Simulation summary

1. Ga7P6As (R3, no. 146), Sb incorporated on the P sublattice (SbP) (site 1 of 2), 1/12 substitution: r2SCAN meta-GGA a-axis lattice constant 10.34 Å, unit cell dimension c 9.575 Å, average distance from the dopant site to its 4 nearest neighbors 2.572 Å, ΔV_atom/V_atom 2.606 %
2. Ga6ZrHf (P4/mmm, no. 123): r2SCAN meta-GGA a-axis lattice constant 4.064 Å, unit cell dimension c 8.204 Å
3. In2Ga6P7As (R3m), Hg substituting for Ga (site 6 of 6), 1 in 18: r2SCAN meta-GGA a-axis lattice constant 3.965 Å, unit cell dimension c 77.83 Å, average distance from the dopant site to its 4 nearest neighbors 2.525 Å, ΔV_atom/V_atom 0.783 %
4. LaSrSi4 (I-4m2, no. 119): r2SCAN meta-GGA a-axis lattice constant 4.449 Å, unit cell dimension c 13.59 Å
5. divanadium phosphide (Pnma, no. 62), Mo incorporated on the vanadium sublattice (Mo_V) (13-fold site), 1/16 substitution: r2SCAN meta-GGA a-axis lattice constant 6.165 Å, b-axis length 3.265 Å, unit cell dimension c 7.528 Å, average distance from the dopant site to its 13 nearest neighbors 2.769 Å, ΔV_atom/V_atom 0.693 %
6. Sn6InCu3Au2 (R-3, no. 148): r2SCAN meta-GGA a-axis lattice constant 7.519 Å, unit cell dimension c 15.87 Å, D_calc 9.050 g cm⁻³, nearest-neighbor distance averaged over all atoms 2.666 Å, shortest interatomic distance 2.608 Å
7. Zn3Sc4Si (R-3m, no. 166): r2SCAN meta-GGA a-axis lattice constant 4.677 Å, unit cell dimension c 22.97 Å
8. BiLaO2Te (I4mm, no. 107): r2SCAN meta-GGA a-axis lattice constant 4.072 Å, unit cell dimension c 12.86 Å
9. TaNi6In (P4/mmm): r2SCAN meta-GGA a-axis lattice constant 3.661 Å, unit cell dimension c 7.318 Å
10. cobalt arsenic sulfide (P213, no. 198), Se incorporated on the As sublattice (SeAs), 1/8 substitution: r2SCAN meta-GGA a-axis lattice constant 5.568 Å, average distance from the dopant site to its 4 nearest neighbors 2.344 Å, ΔV_atom/V_atom 0.570 %
11. Sc2SSe2 (Immm), As substituting for Se, 6.25% As: r2SCAN meta-GGA a-axis lattice constant 3.710 Å, b-axis length 5.400 Å, unit cell dimension c 11.57 Å, ΔV_atom/V_atom -0.059 %
12. melilite-type FeBa2Ge2O7: r2SCAN meta-GGA a-axis lattice constant 8.510 Å, unit cell dimension c 5.482 Å [expt.: a = 8.475, c = 5.496 Å (melilite type, X-ray diffraction)]
13. Al4InP2As3 (Imm2, no. 44), Cd incorporated on the Al sublattice (CdAl) (site 1 of 4), 1/12 substitution: r2SCAN meta-GGA a-axis lattice constant 4.002 Å, b-axis length 4.033 Å, unit cell dimension c 28.76 Å, average distance from the dopant site to its 4 nearest neighbors 2.581 Å, ΔV_atom/V_atom 1.337 %
14. Al5P4As (Cm, no. 8): r2SCAN meta-GGA a-axis lattice constant 12.94 Å, b-axis length 3.902 Å, unit cell dimension c 9.556 Å
15. InAgSSe (I212121, no. 24), Al incorporated on the In sublattice (AlIn), 1/8 substitution: HSE06 hybrid DFT a-axis lattice constant 5.952 Å, b-axis length 6.079 Å, unit cell dimension c 11.50 Å, average distance from the dopant site to its 4 nearest neighbors 2.344 Å, ΔV_atom/V_atom -1.707 %
16. Co2MgP2 (I4/mmm, no. 139), In incorporated on the Mg sublattice (InMg), 1/5 substitution: r2SCAN meta-GGA a-axis lattice constant 3.771 Å, unit cell dimension c 8.932 Å, average distance from the dopant site to its 16 nearest neighbors 2.907 Å, ΔV_atom/V_atom 1.468 %
17. mercury polonide (P3121, no. 152): r2SCAN meta-GGA a-axis lattice constant 4.768 Å, unit cell dimension c 10.60 Å
18. Tl5Nb2S4Cl9 (Immm, no. 71), Si incorporated on the Tl sublattice (SiTl) (6-fold site), 1/10 substitution: r2SCAN meta-GGA a-axis lattice constant 7.443 Å, b-axis length 8.984 Å, unit cell dimension c 15.76 Å, average distance from the dopant site to its 6 nearest neighbors 2.919 Å, ΔV_atom/V_atom -1.356 %
19. Sr3SeF3 (R-3, no. 148): r2SCAN meta-GGA a-axis lattice constant 7.284 Å, unit cell dimension c 21.09 Å
20. Ti3C2O (C2/m, no. 12), Mo incorporated on the Ti sublattice (MoTi) (site 1 of 2), 1/18 substitution: r2SCAN meta-GGA a-axis lattice constant 5.274 Å, b-axis length 9.146 Å, unit cell dimension c 5.297 Å, average distance from the dopant site to its 6 nearest neighbors 2.196 Å, ΔV_atom/V_atom 0.269 %
21. MnFeCo2Ni4 (P4mm), Zn substituting for Ni (next to 4 Co, 4 Fe and 4 Ni), 1 in 16: r2SCAN meta-GGA a-axis lattice constant 3.511 Å, unit cell dimension c 7.236 Å, average distance from the dopant site to its 12 nearest neighbors 2.516 Å, ΔV_atom/V_atom 0.554 %
22. Sr2PtCu3Ge4 (C222): r2SCAN meta-GGA a-axis lattice constant 6.069 Å, b-axis length 6.120 Å, unit cell dimension c 10.12 Å
23. Cd3HgZn4S8 (Pm), In substituting for Cd (site 3 of 3), 1 in 6: r2SCAN meta-GGA a-axis lattice constant 6.922 Å, b-axis length 3.968 Å, unit cell dimension c 13.37 Å, average distance from the dopant site to its 4 nearest neighbors 2.482 Å, ΔV_atom/V_atom 0.962 %
24. Cu2Sr3Ba (C2/m, no. 12), Pd incorporated on the Cu sublattice (PdCu) (site 2 of 2), 1/12 substitution: r2SCAN meta-GGA a-axis lattice constant 19.27 Å, b-axis length 4.402 Å, unit cell dimension c 14.04 Å, average distance from the dopant site to its 2 nearest neighbors 2.608 Å, ΔV_atom/V_atom -0.387 %